{"formula": "4H-SiC", "sg": "P63mc", "case": "defect pair of a P-on-Si substitution and a C interstitial, 4H polytype, charge +1, Cs symmetry, local vibrational mode: the 4th highest of 4, in a phonon gap", "xc": "r²SCAN", "remark": "the ground state's spin is unsure", "fraction of the mode's kinetic energy localized on the defect's C atom": 0.17, "squared amplitude of the mode's normalized mass-weighted eigenvector on one C atom 1.36 Å from the defect's C": 0.17, "mode KE fraction on one Si at 1.79 Å from defect C (higher of 2 values)": 0.09, "kinetic energy fraction of the mode localized on the smaller contributor of the 2 Si neighbors at 1.79 Å from the defect C": 0.09, "fraction of the mode's kinetic energy on a nearby Si atom": 0.09, "fraction of the mode's kinetic energy localized on the defect's P atom": 0.09}
{"formula": "diamond cubic Si", "case": "defect pair of a C interstitial and a F interstitial, charge -1, Cs symmetry, local vibrational mode: the highest of 3 found about its light atoms", "xc": "r²SCAN", "remark": "further local modes may be missing", "fraction of the mode's kinetic energy localized on the defect's C atom": 0.83, "mode KE fraction on one Si (1.81 Å from defect C)": 0.09, "mode KE fraction on one Si (1.66 Å from defect F)": 0.05, "mode KE fraction on one Si (1.82 Å from defect C)": 0.03, "angle between ⟨111⟩ and the displacement of the defect C atom [°]": 6}
{"formula": "α-quartz SiO2", "sg": "P3221", "case": "defect pair of a F-on-O substitution and a vacant Si site, charge -1, C1 symmetry, local vibrational mode: the highest of 2, mainly a stretch of O-O, in a phonon gap", "xc": "r²SCAN", "fractional contribution to the kinetic energy of the mode from one oxygen atom located 1.48 Å from the defect oxygen": 0.45, "fraction of the mode's kinetic energy localized on the defect's O atom": 0.35, "mode KE fraction on one Si (1.68 Å from defect O)": 0.05, "angle of the mode eigenvector to the crystallographic c axis at the defect's oxygen atom [°]": 54}
{"formula": "β-Si3N4", "case": "defect pair of a B-on-Si substitution and a Hf-on-Si substitution, charge 0, C1 but nearly Cs symmetry, local vibrational mode: the 2nd highest of 3, in a phonon gap", "xc": "r²SCAN", "remark": "may lie within the host's longitudinal optical band", "fraction of the mode's kinetic energy localized on the defect's B atom": 0.39, "fraction of the mode's kinetic energy on one N atom 1.58 Å from the defect B atom": 0.33, "fraction of the mode's kinetic energy on one N atom 1.70 Å from the defect B atom": 0.03, "angle of the mode eigenvector to the crystallographic c axis at the defect's boron atom [°]": 90}
{"formula": "monoclinic HfO2", "sg": "P21/c", "case": "defect pair of a N-on-O substitution and a Sr-on-Hf substitution, charge +2, at a 3-fold site of O, C1 symmetry, local vibrational mode: the highest of 2, mainly a stretch of O-N", "xc": "r²SCAN", "fraction of the mode's kinetic energy localized on the defect's N atom": 0.61, "fraction of the mode's kinetic energy on one O atom 1.34 Å from the defect N atom": 0.32, "fraction of the mode's kinetic energy on one O atom 1.40 Å from the defect N atom": 0.07}
{"formula": "wurtzite GaN", "sg": "P63mc", "case": "defect pair of a Ca-on-Ga substitution and a P-on-N substitution, charge +1, C1 symmetry, local vibrational mode: the highest of 3, in a phonon gap", "xc": "r²SCAN", "fraction of the mode's kinetic energy localized on the defect's P atom": 0.50, "fraction of the mode's kinetic energy on one N atom 1.82 Å from the defect P atom": 0.22, "mode KE fraction on one Ga (2.15 Å from defect P)": 0.10, "angle of the mode eigenvector to the crystallographic c axis at the defect's phosphorus atom [°]": 61}